Relaxed structures from a DFT study of these cases:
- a 2-atom Zn cluster on bare InP(110)
- a single Zn adatom on bare InP(110)
- a 3-atom Zn cluster on bare InP(110)
- a 4-atom Zn cluster on bare InP(110)
- a 5-atom Zn cluster on bare InP(110)
- a 6-atom Zn cluster on bare InP(110)

They can include metastable forms and reference structures, such as a clean host or a free molecule. Learned potentials proposed many of the starting structures, and made any amorphous part.

A slab (In30P30Zn), relaxed in r2SCAN+rVV10 with the first 24 atoms held:
61
Lattice="12.4857 0 0 0 11.7716 0 0 0 27.3" pbc="T T F"
P 2.081 1.657 2.001
P 6.243 1.657 2.001
P 10.405 1.657 2.001
P 2.081 7.543 2.001
P 6.243 7.543 2.001
P 10.405 7.543 2.001
In 0 0.414 2.651
In 4.162 0.414 2.651
In 8.324 0.414 2.651
In 0 6.3 2.651
In 4.162 6.3 2.651
In 8.324 6.3 2.651
In 2.081 2.927 4.232
In 6.243 2.927 4.232
In 10.405 2.927 4.232
In 2.081 8.813 4.232
In 6.243 8.813 4.232
In 10.405 8.813 4.232
P 0 4.406 4.312
P 4.162 4.406 4.312
P 8.324 4.406 4.312
P 0 10.292 4.312
P 4.162 10.292 4.312
P 8.324 10.292 4.312
P 2.1 1.5 6.396
P 6.244 1.498 6.389
P 10.415 1.465 6.359
In 0.003 5.901 6.398
In 4.154 5.901 6.397
In 8.317 5.934 6.371
P 2.076 7.414 6.407
P 6.228 7.408 6.394
P 10.415 7.408 6.39
In 0.026 11.765 6.399
In 4.178 11.752 6.412
In 8.312 11.763 6.389
In 10.358 2.981 8.406
P 8.315 4.479 8.418
In 2.079 2.955 8.524
In 6.274 2.969 8.505
P 4.168 4.415 8.48
P 12.474 4.417 8.489
P 8.32 10.237 8.45
P 4.204 10.269 8.508
P 12.458 10.312 8.505
In 6.275 8.702 8.633
In 10.396 8.748 8.598
In 2.086 8.835 8.578
In 8.201 0.347 10.072
In 0.051 0.449 10.142
In 4.142 0.429 10.123
In 0.001 6.326 10.163
In 4.203 6.291 10.181
In 8.39 5.941 10.575
P 10.304 1.627 10.66
P 2.087 1.722 10.799
P 6.231 1.697 10.767
P 6.317 7.436 10.848
P 2.107 7.537 10.787
P 10.404 7.525 10.811
Zn 9.136 3.598 11.514

A slab (In30P30Zn), relaxed in r2SCAN+rVV10 with the first 24 atoms held:
61
Lattice="12.4857 0 0 0 11.7716 0 0 0 27.3" pbc="T T F"
P 2.081 1.657 2.001
P 6.243 1.657 2.001
P 10.405 1.657 2.001
P 2.081 7.543 2.001
P 6.243 7.543 2.001
P 10.405 7.543 2.001
In 0 0.414 2.651
In 4.162 0.414 2.651
In 8.324 0.414 2.651
In 0 6.3 2.651
In 4.162 6.3 2.651
In 8.324 6.3 2.651
In 2.081 2.927 4.232
In 6.243 2.927 4.232
In 10.405 2.927 4.232
In 2.081 8.813 4.232
In 6.243 8.813 4.232
In 10.405 8.813 4.232
P 0 4.406 4.312
P 4.162 4.406 4.312
P 8.324 4.406 4.312
P 0 10.292 4.312
P 4.162 10.292 4.312
P 8.324 10.292 4.312
In 0.013 0.016 6.397
In 4.151 0.017 6.398
In 8.325 0.066 6.354
P 2.082 1.542 6.42
P 6.222 1.522 6.389
P 10.428 1.522 6.389
In 0.006 5.869 6.412
In 4.16 5.867 6.412
In 8.326 5.879 6.383
P 2.083 7.379 6.395
P 6.239 7.366 6.377
P 10.412 7.366 6.376
P 8.325 4.311 8.415
P 8.325 10.374 8.387
P 4.205 4.421 8.533
P 12.444 4.426 8.534
In 2.081 8.837 8.519
In 6.29 8.867 8.454
In 10.359 8.868 8.454
P 4.17 10.297 8.481
P 12.479 10.297 8.481
In 6.251 2.825 8.621
In 10.4 2.827 8.619
In 2.081 2.968 8.6
In 8.322 6.182 10.03
In 4.177 0.411 10.175
In 12.47 0.411 10.176
In 0.005 6.365 10.159
In 4.155 6.36 10.158
In 8.324 0.037 10.555
P 6.355 7.575 10.722
P 10.289 7.577 10.722
P 2.081 1.645 10.794
P 6.282 1.573 10.832
P 10.366 1.573 10.831
P 2.081 7.627 10.806
Zn 8.322 9.313 11.456

A slab (In30P30Zn), relaxed in PBEsol with the first 24 atoms held:
61
Lattice="12.4857 0 0 0 11.7716 0 0 0 27.3" pbc="T T F"
P 2.081 1.657 2.001
P 6.243 1.657 2.001
P 10.405 1.657 2.001
P 2.081 7.543 2.001
P 6.243 7.543 2.001
P 10.405 7.543 2.001
In 0 0.414 2.651
In 4.162 0.414 2.651
In 8.324 0.414 2.651
In 0 6.3 2.651
In 4.162 6.3 2.651
In 8.324 6.3 2.651
In 2.081 2.927 4.232
In 6.243 2.927 4.232
In 10.405 2.927 4.232
In 2.081 8.813 4.232
In 6.243 8.813 4.232
In 10.405 8.813 4.232
P 0 4.406 4.312
P 4.162 4.406 4.312
P 8.324 4.406 4.312
P 0 10.292 4.312
P 4.162 10.292 4.312
P 8.324 10.292 4.312
In 0.024 -0.001 6.391
P 2.097 1.501 6.389
P 6.241 1.5 6.381
P 10.412 1.465 6.351
In 0.002 5.909 6.388
In 4.153 5.909 6.388
In 8.315 5.944 6.357
P 2.075 7.417 6.401
P 6.225 7.411 6.388
P 10.414 7.41 6.384
In 4.175 11.759 6.403
In 8.31 11.769 6.381
In 10.357 2.984 8.389
P 8.314 4.478 8.395
P 8.319 10.235 8.435
In 2.08 2.959 8.507
In 6.274 2.972 8.489
P 4.168 4.416 8.463
P 12.474 4.416 8.47
P 4.204 10.273 8.494
P 12.456 10.307 8.489
In 6.271 8.708 8.619
In 10.396 8.749 8.587
In 2.087 8.841 8.564
In 8.202 0.363 10.033
In 4.147 0.449 10.086
In 0.055 0.464 10.101
In 0.005 6.336 10.125
In 4.201 6.305 10.143
In 8.387 5.959 10.524
P 10.305 1.635 10.639
P 6.238 1.71 10.749
P 2.09 1.731 10.778
P 6.315 7.442 10.832
P 2.107 7.544 10.769
P 10.406 7.524 10.797
Zn 9.11 3.603 11.454

A slab (In30P30Zn), relaxed in rev-vdW-DF2 with the first 24 atoms held:
61
Lattice="12.4857 0 0 0 11.7716 0 0 0 27.3" pbc="T T F"
P 2.081 1.657 2.001
P 6.243 1.657 2.001
P 10.405 1.657 2.001
P 2.081 7.543 2.001
P 6.243 7.543 2.001
P 10.405 7.543 2.001
In 0 0.414 2.651
In 4.162 0.414 2.651
In 8.324 0.414 2.651
In 0 6.3 2.651
In 4.162 6.3 2.651
In 8.324 6.3 2.651
In 2.081 2.927 4.232
In 6.243 2.927 4.232
In 10.405 2.927 4.232
In 2.081 8.813 4.232
In 6.243 8.813 4.232
In 10.405 8.813 4.232
P 0 4.406 4.312
P 4.162 4.406 4.312
P 8.324 4.406 4.312
P 0 10.292 4.312
P 4.162 10.292 4.312
P 8.324 10.292 4.312
P 2.095 1.51 6.426
P 6.239 1.51 6.418
P 10.41 1.477 6.391
In 0.001 5.895 6.428
In 4.153 5.894 6.427
In 8.313 5.923 6.402
P 2.076 7.419 6.434
P 6.224 7.414 6.422
P 10.41 7.413 6.419
In 0.022 11.762 6.428
In 4.173 11.751 6.439
In 8.309 11.761 6.417
In 10.353 2.967 8.478
P 4.169 4.42 8.538
P 12.472 4.422 8.546
P 8.314 4.493 8.49
P 8.316 10.233 8.495
P 12.458 10.301 8.547
In 2.078 2.942 8.587
In 6.279 2.955 8.569
In 2.088 8.818 8.637
P 4.204 10.278 8.558
In 6.268 8.689 8.69
In 10.394 8.729 8.66
In 8.204 0.327 10.168
In 0.07 0.422 10.237
In 4.148 0.424 10.223
In 0.005 6.321 10.266
In 4.2 6.284 10.284
In 8.387 5.966 10.659
P 10.314 1.623 10.76
P 2.093 1.746 10.909
P 6.243 1.715 10.876
P 2.108 7.568 10.901
P 10.407 7.559 10.926
P 6.313 7.473 10.962
Zn 9.13 3.612 11.645

A slab (In30P30Zn2), relaxed in r2SCAN+rVV10 with the first 24 atoms held:
62
Lattice="12.4857 0 0 0 11.7716 0 0 0 27.3" pbc="T T F"
P 2.081 1.657 2.001
P 6.243 1.657 2.001
P 10.405 1.657 2.001
P 2.081 7.543 2.001
P 6.243 7.543 2.001
P 10.405 7.543 2.001
In 0 0.414 2.651
In 4.162 0.414 2.651
In 8.324 0.414 2.651
In 0 6.3 2.651
In 4.162 6.3 2.651
In 8.324 6.3 2.651
In 2.081 2.927 4.232
In 6.243 2.927 4.232
In 10.405 2.927 4.232
In 2.081 8.813 4.232
In 6.243 8.813 4.232
In 10.405 8.813 4.232
P 0 4.406 4.312
P 4.162 4.406 4.312
P 8.324 4.406 4.312
P 0 10.292 4.312
P 4.162 10.292 4.312
P 8.324 10.292 4.312
P 2.082 7.328 6.346
In 4.192 0.038 6.391
In 8.325 0.021 6.399
In 0.016 0.065 6.365
P 2.11 1.532 6.384
P 6.266 1.547 6.421
P 10.401 1.528 6.402
In 8.298 5.836 6.435
In 4.189 5.863 6.403
In 12.461 5.874 6.384
P 6.25 7.382 6.399
P 10.377 7.356 6.375
P 12.479 4.347 8.436
In 2.119 8.875 8.356
In 10.453 8.9 8.404
P 0.042 10.361 8.413
P 4.156 4.391 8.502
In 6.222 8.878 8.499
P 8.334 10.309 8.487
P 4.166 10.364 8.456
In 2.084 2.843 8.606
In 10.395 2.849 8.631
P 8.311 4.382 8.57
In 6.188 2.824 8.691
In 0.04 6.227 10.048
In 4.324 6.3 10.109
In 8.333 6.361 10.14
In 8.243 0.391 10.232
In 0.012 0.205 10.469
In 3.951 0.042 10.623
P 2.141 7.513 10.635
P 10.549 7.618 10.708
P 10.368 1.575 10.834
P 2.01 1.695 10.818
P 6.297 7.661 10.804
P 6.095 1.486 10.874
Zn 12.123 9.443 11.435
Zn 2.513 9.765 11.562

A slab (In30P30Zn2), relaxed in r2SCAN+rVV10 with the first 24 atoms held:
62
Lattice="12.4857 0 0 0 11.7716 0 0 0 27.3" pbc="T T F"
P 2.081 1.657 2.001
P 6.243 1.657 2.001
P 10.405 1.657 2.001
P 2.081 7.543 2.001
P 6.243 7.543 2.001
P 10.405 7.543 2.001
In 0 0.414 2.651
In 4.162 0.414 2.651
In 8.324 0.414 2.651
In 0 6.3 2.651
In 4.162 6.3 2.651
In 8.324 6.3 2.651
In 2.081 2.927 4.232
In 6.243 2.927 4.232
In 10.405 2.927 4.232
In 2.081 8.813 4.232
In 6.243 8.813 4.232
In 10.405 8.813 4.232
P 0 4.406 4.312
P 4.162 4.406 4.312
P 8.324 4.406 4.312
P 0 10.292 4.312
P 4.162 10.292 4.312
P 8.324 10.292 4.312
In 0.012 0.018 6.397
In 4.163 0.021 6.395
In 8.338 0.055 6.364
P 2.089 1.533 6.409
P 6.24 1.525 6.392
P 10.428 1.527 6.395
In 4.144 5.874 6.402
In 8.343 5.875 6.391
In 12.478 5.865 6.413
P 6.241 7.347 6.355
P 2.071 7.381 6.396
P 10.413 7.381 6.388
In 6.296 8.878 8.388
P 8.341 10.36 8.396
P 4.194 4.415 8.507
P 8.33 4.356 8.459
P 12.44 4.392 8.516
In 2.087 8.844 8.519
In 10.379 8.858 8.5
P 0.001 10.303 8.479
P 4.176 10.304 8.482
In 10.372 2.816 8.64
In 6.259 2.855 8.61
In 2.073 2.953 8.584
In 8.446 6.25 10.07
In 0.017 6.326 10.129
In 4.116 6.335 10.134
In 4.153 0.44 10.161
In 12.435 0.405 10.185
In 8.246 0.006 10.566
P 6.341 7.535 10.634
P 10.31 1.529 10.846
P 2.049 1.647 10.79
P 6.246 1.618 10.815
P 2.08 7.611 10.797
P 10.415 7.598 10.771
Zn 7.449 9.494 11.637
Zn 6.816 9.093 14.107

A slab (In30P30Zn2), relaxed in PBEsol with the first 24 atoms held:
62
Lattice="12.4857 0 0 0 11.7716 0 0 0 27.3" pbc="T T F"
P 2.081 1.657 2.001
P 6.243 1.657 2.001
P 10.405 1.657 2.001
P 2.081 7.543 2.001
P 6.243 7.543 2.001
P 10.405 7.543 2.001
In 0 0.414 2.651
In 4.162 0.414 2.651
In 8.324 0.414 2.651
In 0 6.3 2.651
In 4.162 6.3 2.651
In 8.324 6.3 2.651
In 2.081 2.927 4.232
In 6.243 2.927 4.232
In 10.405 2.927 4.232
In 2.081 8.813 4.232
In 6.243 8.813 4.232
In 10.405 8.813 4.232
P 0 4.406 4.312
P 4.162 4.406 4.312
P 8.324 4.406 4.312
P 0 10.292 4.312
P 4.162 10.292 4.312
P 8.324 10.292 4.312
P 2.076 7.33 6.341
In 4.192 0.046 6.379
In 8.324 0.026 6.39
In 0.012 0.072 6.351
P 2.106 1.533 6.38
P 6.264 1.549 6.414
P 10.398 1.531 6.396
In 8.296 5.847 6.423
In 4.181 5.867 6.396
In 12.455 5.881 6.377
P 6.243 7.382 6.39
P 10.373 7.362 6.369
P 12.478 4.35 8.424
In 2.115 8.874 8.35
In 10.449 8.896 8.405
P 0.038 10.358 8.391
P 4.164 10.361 8.435
P 4.154 4.384 8.489
P 8.316 4.384 8.548
In 6.222 8.877 8.483
P 8.329 10.308 8.469
In 2.078 2.848 8.595
In 10.396 2.853 8.618
In 6.197 2.837 8.674
In 0.037 6.251 10.014
In 4.319 6.319 10.068
In 8.335 6.375 10.104
In 8.249 0.402 10.19
In 0.016 0.207 10.42
In 3.967 0.072 10.56
P 2.136 7.532 10.626
P 10.548 7.633 10.696
P 10.376 1.57 10.818
P 2.012 1.69 10.806
P 6.296 7.668 10.782
P 6.105 1.5 10.856
Zn 12.204 9.421 11.352
Zn 2.516 9.81 11.506

A slab (In30P30Zn2), relaxed in rev-vdW-DF2 with the first 24 atoms held:
62
Lattice="12.4857 0 0 0 11.7716 0 0 0 27.3" pbc="T T F"
P 2.081 1.657 2.001
P 6.243 1.657 2.001
P 10.405 1.657 2.001
P 2.081 7.543 2.001
P 6.243 7.543 2.001
P 10.405 7.543 2.001
In 0 0.414 2.651
In 4.162 0.414 2.651
In 8.324 0.414 2.651
In 0 6.3 2.651
In 4.162 6.3 2.651
In 8.324 6.3 2.651
In 2.081 2.927 4.232
In 6.243 2.927 4.232
In 10.405 2.927 4.232
In 2.081 8.813 4.232
In 6.243 8.813 4.232
In 10.405 8.813 4.232
P 0 4.406 4.312
P 4.162 4.406 4.312
P 8.324 4.406 4.312
P 0 10.292 4.312
P 4.162 10.292 4.312
P 8.324 10.292 4.312
In 0.008 0.036 6.409
In 4.179 0.035 6.409
In 8.331 0.01 6.434
P 2.091 1.535 6.42
P 6.263 1.538 6.432
P 10.404 1.538 6.43
In 4.171 5.863 6.43
In 8.299 5.859 6.441
In 12.479 5.874 6.422
P 2.083 7.368 6.4
P 6.238 7.397 6.427
P 10.388 7.372 6.406
P 4.141 4.346 8.52
P 0.026 4.376 8.52
In 2.107 8.879 8.479
In 10.448 8.87 8.496
P 0.026 10.37 8.503
P 4.168 10.383 8.508
P 8.311 4.394 8.566
In 6.217 8.864 8.567
P 8.33 10.321 8.56
In 2.07 2.784 8.701
In 6.215 2.832 8.698
In 10.413 2.873 8.67
In 4.281 6.234 10.169
In 0.032 6.254 10.192
In 8.28 6.317 10.222
In 8.293 0.431 10.314
In 4.084 0.128 10.65
In 12.457 0.185 10.595
P 2.174 7.539 10.777
P 10.466 7.586 10.825
P 10.389 1.682 10.929
P 6.237 7.64 10.897
P 2.033 1.635 10.965
P 6.17 1.612 10.967
Zn 3.322 9.575 11.735
Zn 11.727 9.609 11.714

A slab (In30P30Zn2), relaxed in PBEsol with the first 24 atoms held:
62
Lattice="12.4857 0 0 0 11.7716 0 0 0 27.3" pbc="T T F"
P 2.081 1.657 2.001
P 6.243 1.657 2.001
P 10.405 1.657 2.001
P 2.081 7.543 2.001
P 6.243 7.543 2.001
P 10.405 7.543 2.001
In 0 0.414 2.651
In 4.162 0.414 2.651
In 8.324 0.414 2.651
In 0 6.3 2.651
In 4.162 6.3 2.651
In 8.324 6.3 2.651
In 2.081 2.927 4.232
In 6.243 2.927 4.232
In 10.405 2.927 4.232
In 2.081 8.813 4.232
In 6.243 8.813 4.232
In 10.405 8.813 4.232
P 0 4.406 4.312
P 4.162 4.406 4.312
P 8.324 4.406 4.312
P 0 10.292 4.312
P 4.162 10.292 4.312
P 8.324 10.292 4.312
P 6.241 7.348 6.348
In 0.012 0.024 6.389
In 4.163 0.028 6.387
In 8.338 0.062 6.356
P 2.089 1.534 6.402
P 6.24 1.527 6.385
P 10.428 1.529 6.388
In 4.144 5.88 6.393
In 8.343 5.881 6.383
In 12.478 5.871 6.405
P 2.071 7.383 6.389
P 10.413 7.383 6.381
P 8.33 4.355 8.444
In 6.296 8.881 8.374
P 8.341 10.359 8.381
P 4.194 4.413 8.492
P 12.44 4.391 8.501
In 2.087 8.846 8.505
In 10.379 8.861 8.485
P 0.001 10.302 8.464
P 4.176 10.303 8.467
In 10.372 2.819 8.626
In 6.259 2.857 8.595
In 2.073 2.955 8.569
In 8.446 6.262 10.033
In 12.435 0.417 10.148
In 4.153 0.452 10.124
In 0.017 6.338 10.093
In 4.116 6.348 10.097
In 8.246 0.018 10.529
P 6.341 7.54 10.616
P 10.31 1.534 10.827
P 6.246 1.623 10.796
P 2.049 1.652 10.771
P 2.08 7.615 10.778
P 10.415 7.602 10.752
Zn 7.449 9.503 11.609
Zn 6.816 9.102 14.079

A slab (In30P30Zn2), relaxed in rev-vdW-DF2 with the first 24 atoms held:
62
Lattice="12.4857 0 0 0 11.7716 0 0 0 27.3" pbc="T T F"
P 2.081 1.657 2.001
P 6.243 1.657 2.001
P 10.405 1.657 2.001
P 2.081 7.543 2.001
P 6.243 7.543 2.001
P 10.405 7.543 2.001
In 0 0.414 2.651
In 4.162 0.414 2.651
In 8.324 0.414 2.651
In 0 6.3 2.651
In 4.162 6.3 2.651
In 8.324 6.3 2.651
In 2.081 2.927 4.232
In 6.243 2.927 4.232
In 10.405 2.927 4.232
In 2.081 8.813 4.232
In 6.243 8.813 4.232
In 10.405 8.813 4.232
P 0 4.406 4.312
P 4.162 4.406 4.312
P 8.324 4.406 4.312
P 0 10.292 4.312
P 4.162 10.292 4.312
P 8.324 10.292 4.312
In 0.01 0.009 6.428
In 4.16 0.013 6.427
In 8.336 0.044 6.397
P 2.085 1.538 6.437
P 6.237 1.53 6.421
P 10.424 1.533 6.425
In 4.141 5.873 6.429
In 8.339 5.872 6.419
In 12.475 5.861 6.441
P 2.067 7.392 6.426
P 6.237 7.359 6.385
P 10.409 7.392 6.418
P 8.329 4.351 8.504
In 6.297 8.859 8.461
P 4.175 10.309 8.54
P 12.482 10.306 8.537
P 8.338 10.374 8.473
In 2.073 2.936 8.643
P 4.192 4.417 8.554
P 12.44 4.392 8.565
In 2.086 8.827 8.585
In 10.373 8.841 8.567
In 6.254 2.838 8.669
In 10.375 2.8 8.7
In 8.445 6.227 10.168
In 0.015 6.313 10.228
In 4.106 6.315 10.239
In 4.155 0.432 10.264
In 12.441 0.397 10.285
In 8.254 0.027 10.659
P 6.338 7.536 10.74
P 2.051 1.677 10.903
P 6.248 1.651 10.928
P 2.076 7.632 10.909
P 10.407 7.61 10.881
P 10.318 1.566 10.962
Zn 7.486 9.499 11.754
Zn 6.979 8.972 14.286

A slab (In30P30Zn3), relaxed in r2SCAN+rVV10 with the first 24 atoms held:
63
Lattice="12.4857 0 0 0 11.7716 0 0 0 27.3" pbc="T T F"
P 2.081 1.657 2.001
P 6.243 1.657 2.001
P 10.405 1.657 2.001
P 2.081 7.543 2.001
P 6.243 7.543 2.001
P 10.405 7.543 2.001
In 0 0.414 2.651
In 4.162 0.414 2.651
In 8.324 0.414 2.651
In 0 6.3 2.651
In 4.162 6.3 2.651
In 8.324 6.3 2.651
In 2.081 2.927 4.232
In 6.243 2.927 4.232
In 10.405 2.927 4.232
In 2.081 8.813 4.232
In 6.243 8.813 4.232
In 10.405 8.813 4.232
P 0 4.406 4.312
P 4.162 4.406 4.312
P 8.324 4.406 4.312
P 0 10.292 4.312
P 4.162 10.292 4.312
P 8.324 10.292 4.312
P 2.08 7.313 6.335
In 8.324 0.024 6.389
In 4.176 0.08 6.356
In 12.47 0.079 6.356
P 2.08 1.543 6.388
P 6.263 1.548 6.415
P 10.384 1.549 6.415
In 4.193 5.861 6.396
In 12.453 5.86 6.397
P 6.273 7.342 6.371
P 10.374 7.342 6.373
In 8.324 5.774 6.505
In 2.08 8.873 8.324
In 6.251 8.816 8.449
P 4.171 10.328 8.374
P 12.475 10.328 8.375
P 4.192 4.356 8.478
P 12.453 4.358 8.48
In 10.397 8.817 8.451
P 8.324 10.293 8.466
In 2.079 2.885 8.587
In 6.341 2.908 8.635
In 10.303 2.909 8.635
P 8.321 4.533 8.722
In 4.225 6.275 10.054
In 12.425 6.28 10.054
In 8.323 0.365 10.202
In 0.063 0.195 10.374
In 4.097 0.197 10.368
P 2.083 7.529 10.603
P 6.208 1.544 10.832
P 10.437 1.545 10.831
P 2.08 1.646 10.79
P 6.105 7.726 10.791
P 10.546 7.73 10.796
In 8.325 5.724 11.341
Zn 4.447 9.278 11.286
Zn 12.208 9.281 11.288
Zn 2.086 9.956 11.556

A slab (In30P30Zn3), relaxed in r2SCAN+rVV10 with the first 24 atoms held:
63
Lattice="12.4857 0 0 0 11.7716 0 0 0 27.3" pbc="T T F"
P 2.081 1.657 2.001
P 6.243 1.657 2.001
P 10.405 1.657 2.001
P 2.081 7.543 2.001
P 6.243 7.543 2.001
P 10.405 7.543 2.001
In 0 0.414 2.651
In 4.162 0.414 2.651
In 8.324 0.414 2.651
In 0 6.3 2.651
In 4.162 6.3 2.651
In 8.324 6.3 2.651
In 2.081 2.927 4.232
In 6.243 2.927 4.232
In 10.405 2.927 4.232
In 2.081 8.813 4.232
In 6.243 8.813 4.232
In 10.405 8.813 4.232
P 0 4.406 4.312
P 4.162 4.406 4.312
P 8.324 4.406 4.312
P 0 10.292 4.312
P 4.162 10.292 4.312
P 8.324 10.292 4.312
In 8.312 0.019 6.405
In 4.145 0.056 6.372
In 12.468 0.052 6.379
P 2.068 1.54 6.401
P 6.24 1.537 6.404
P 10.38 1.533 6.406
In 0.001 5.849 6.41
In 4.175 5.865 6.397
In 8.366 5.855 6.415
P 2.088 7.34 6.352
P 6.27 7.343 6.366
P 10.423 7.379 6.399
In 2.046 8.895 8.364
In 6.199 8.885 8.388
P 4.135 10.346 8.415
P 12.479 10.365 8.429
P 0.036 4.328 8.489
P 4.136 4.389 8.492
P 8.35 4.4 8.532
In 10.427 8.879 8.494
P 8.313 10.311 8.501
In 6.244 2.908 8.605
In 2.114 2.771 8.683
In 10.453 2.828 8.655
In 12.321 6.244 10.062
In 4.061 6.288 10.107
In 8.348 6.338 10.134
In 8.384 0.438 10.209
In 4.265 0.133 10.506
In 0.119 0.025 10.597
P 1.929 7.558 10.628
P 6.138 7.583 10.691
P 6.291 1.662 10.805
P 10.381 7.634 10.792
P 2.172 1.536 10.874
P 10.529 1.532 10.854
Zn 5.05 9.568 11.548
Zn 0.965 9.554 11.745
Zn 2.989 9.665 13.215

A slab (In30P30Zn3), relaxed in PBEsol with the first 24 atoms held:
63
Lattice="12.4857 0 0 0 11.7716 0 0 0 27.3" pbc="T T F"
P 2.081 1.657 2.001
P 6.243 1.657 2.001
P 10.405 1.657 2.001
P 2.081 7.543 2.001
P 6.243 7.543 2.001
P 10.405 7.543 2.001
In 0 0.414 2.651
In 4.162 0.414 2.651
In 8.324 0.414 2.651
In 0 6.3 2.651
In 4.162 6.3 2.651
In 8.324 6.3 2.651
In 2.081 2.927 4.232
In 6.243 2.927 4.232
In 10.405 2.927 4.232
In 2.081 8.813 4.232
In 6.243 8.813 4.232
In 10.405 8.813 4.232
P 0 4.406 4.312
P 4.162 4.406 4.312
P 8.324 4.406 4.312
P 0 10.292 4.312
P 4.162 10.292 4.312
P 8.324 10.292 4.312
In 4.182 0.091 6.334
In 12.466 0.091 6.334
P 2.081 7.332 6.344
In 8.324 0.016 6.388
P 2.081 1.536 6.372
P 6.271 1.551 6.411
P 10.377 1.551 6.411
In 4.187 5.872 6.389
In 12.462 5.872 6.389
P 6.27 7.347 6.374
P 10.378 7.347 6.375
In 8.324 5.79 6.487
P 4.179 10.332 8.338
P 12.469 10.332 8.338
In 2.081 8.88 8.352
P 4.184 4.334 8.451
P 12.464 4.334 8.451
In 6.232 8.807 8.466
In 10.417 8.807 8.467
P 8.324 10.27 8.459
In 2.081 2.855 8.57
In 6.364 2.942 8.606
In 10.286 2.94 8.606
P 8.325 4.576 8.713
In 4.189 6.262 10.015
In 12.458 6.261 10.015
In 8.325 0.375 10.143
In 4.209 0.227 10.28
In 12.441 0.223 10.283
P 2.081 7.561 10.62
P 2.081 1.56 10.764
P 6.247 1.599 10.81
P 10.403 1.598 10.81
P 5.968 7.792 10.819
P 10.681 7.793 10.82
Zn 0.022 9.249 11.204
Zn 4.142 9.247 11.202
In 8.325 5.983 11.253
Zn 2.084 10.625 11.547

A slab (In30P30Zn3), relaxed in rev-vdW-DF2 with the first 24 atoms held:
63
Lattice="12.4857 0 0 0 11.7716 0 0 0 27.3" pbc="T T F"
P 2.081 1.657 2.001
P 6.243 1.657 2.001
P 10.405 1.657 2.001
P 2.081 7.543 2.001
P 6.243 7.543 2.001
P 10.405 7.543 2.001
In 0 0.414 2.651
In 4.162 0.414 2.651
In 8.324 0.414 2.651
In 0 6.3 2.651
In 4.162 6.3 2.651
In 8.324 6.3 2.651
In 2.081 2.927 4.232
In 6.243 2.927 4.232
In 10.405 2.927 4.232
In 2.081 8.813 4.232
In 6.243 8.813 4.232
In 10.405 8.813 4.232
P 0 4.406 4.312
P 4.162 4.406 4.312
P 8.324 4.406 4.312
P 0 10.292 4.312
P 4.162 10.292 4.312
P 8.324 10.292 4.312
In 8.324 0.015 6.419
In 4.176 0.068 6.391
In 12.472 0.068 6.391
P 2.081 1.549 6.416
P 6.264 1.554 6.442
P 10.384 1.554 6.442
In 4.192 5.862 6.425
In 12.455 5.862 6.425
P 2.081 7.333 6.371
P 6.276 7.354 6.403
P 10.372 7.354 6.403
In 8.324 5.766 6.535
In 2.081 8.86 8.412
P 4.173 10.337 8.448
P 12.475 10.338 8.448
P 4.2 4.353 8.519
P 12.448 4.353 8.519
In 6.249 8.802 8.523
In 10.399 8.802 8.523
P 8.324 10.3 8.527
In 2.081 2.875 8.643
In 6.356 2.901 8.687
In 10.292 2.901 8.687
P 8.324 4.556 8.791
In 4.236 6.257 10.149
In 12.412 6.256 10.149
In 8.324 0.362 10.303
In 0.059 0.214 10.455
In 4.104 0.215 10.454
P 2.081 7.511 10.706
P 6.213 1.586 10.941
P 10.435 1.585 10.941
P 2.082 1.683 10.897
P 6.134 7.72 10.896
P 10.514 7.72 10.897
Zn 4.47 9.285 11.439
Zn 12.179 9.285 11.438
In 8.324 5.665 11.479
Zn 2.082 9.977 11.691

A slab (In30P30Zn3), relaxed in PBEsol with the first 24 atoms held:
63
Lattice="12.4857 0 0 0 11.7716 0 0 0 27.3" pbc="T T F"
P 2.081 1.657 2.001
P 6.243 1.657 2.001
P 10.405 1.657 2.001
P 2.081 7.543 2.001
P 6.243 7.543 2.001
P 10.405 7.543 2.001
In 0 0.414 2.651
In 4.162 0.414 2.651
In 8.324 0.414 2.651
In 0 6.3 2.651
In 4.162 6.3 2.651
In 8.324 6.3 2.651
In 2.081 2.927 4.232
In 6.243 2.927 4.232
In 10.405 2.927 4.232
In 2.081 8.813 4.232
In 6.243 8.813 4.232
In 10.405 8.813 4.232
P 0 4.406 4.312
P 4.162 4.406 4.312
P 8.324 4.406 4.312
P 0 10.292 4.312
P 4.162 10.292 4.312
P 8.324 10.292 4.312
P 2.084 7.34 6.345
In 8.311 0.028 6.392
In 4.144 0.066 6.357
In 12.467 0.063 6.362
P 2.066 1.547 6.398
P 6.239 1.542 6.401
P 10.378 1.541 6.404
In 4.172 5.869 6.391
In 8.357 5.861 6.409
In 12.482 5.857 6.4
P 6.264 7.345 6.361
P 10.416 7.378 6.387
In 2.051 8.889 8.355
In 6.201 8.883 8.385
P 4.134 10.346 8.39
P 12.48 10.359 8.399
P 0.029 4.337 8.476
P 4.134 4.379 8.477
P 8.338 4.41 8.527
In 10.426 8.88 8.469
P 8.314 10.31 8.477
In 6.241 2.906 8.603
In 10.434 2.851 8.639
In 2.104 2.784 8.67
In 12.34 6.275 10.026
In 4.078 6.305 10.067
In 8.371 6.372 10.109
In 8.373 0.439 10.167
In 0.092 0.067 10.511
In 4.244 0.136 10.455
P 1.948 7.574 10.62
P 6.149 7.596 10.683
P 10.508 1.545 10.834
P 6.276 1.643 10.795
P 10.411 7.67 10.774
P 2.156 1.534 10.858
Zn 5.003 9.57 11.488
Zn 0.896 9.571 11.652
Zn 2.927 9.632 13.111
